| compound | symmetry | system | theory | remark | top zone-centre optical mode [cm-1] |
|---|---|---|---|---|---|
| δ′-Ti₂N | I4₁/amd, tetragonal | -1% biaxial strain parallel to (100) | r²SCAN | without LO-TO splitting | 648 |
| TiAu₂ | I4/mmm, tetragonal | +1.6% axial strain in the [100] direction | r²SCAN | without LO-TO splitting | 220 |
| CaAg₃Ga | I4mm, tetragonal | fixed BaAg₃Ga cell | PET-OMat-S (machine-learned potential) | without LO-TO splitting | 154 |
| stannite-type Cu₂CdSiTe₄ | - | - | B3LYP+SOC | without LO-TO splitting | 340 |